Calculated properties

HSEsol run on SrCoSi in P4/nmm, (100) surface, 9.7 Å film (remark: doubtful: it includes the strain energy of another functional's geometry) finished: γ_surf = 1.3 J m-2